DFT results

PBEsol gives tetragonal Y$_{2}$SeO$_{6}$ in I$\bar{4}$2m an electron effective mass of 0.74 m₀.